Computed values

We ran r2SCAN ΔSCF on r2SCAN+rVV10 geometries on a C atom (bonded to 3 H and C) of intact adsorbed BuNH2 on amorphous SiO2 with 4.1 F atoms/nm² (coverage 0.69 per nm²) (remark: its lab check passed, but had no case like this; one small patch, and a learned potential made the glass; the surface is metastable, as it has a lower form) and found that its C 1s core ionization energy (relative to the vacuum level of the surface with no adsorbate, calibrated using one experimental peak) is 290.78 eV.
We ran r2SCAN ΔSCF on r2SCAN+rVV10 geometries on a C atom (in C9H23HfN3; bonded to 3 H and C; one of 3 alike) of the adsorbed product of the step O-Hf(NEtMe)3* + O → O-Hf(NEtMe)2(NMeCHMe)* + OH (earlier: Hf(NEtMe)4 binds at O-H and loses NEtMe as HNEtMe) on HfO2(-111) (monoclinic, hydroxylated, 2.3 terminal OH nm⁻² + 2.3 bridging OH nm⁻²) (coverage 0.76 per nm²) (remark: its lab check passed, but had no case like this; the product may have lower forms) and found that its C 1s core ionization energy (relative to the vacuum level of the surface with no adsorbate, calibrated using one experimental peak) is 289.77 eV.
When a C atom (in C2H3O2; bonded to 2 O and C) of reacted acetic acid (split into C2H3O2 (on Al) and H (on O)) on bare non-crystalline Al2O3 (coverage 0.90 per nm²) is calculated with HSE06 ΔSCF on r2SCAN+rVV10 geometries (remark: one small patch, and a learned potential made the glass; other products may be lower; less sure, as electrons probably drifted into a level that the hole pulls down), the C 1s core ionization energy (relative to the vacuum level of the surface with no adsorbate, calibrated using one experimental peak) is 294.82 eV.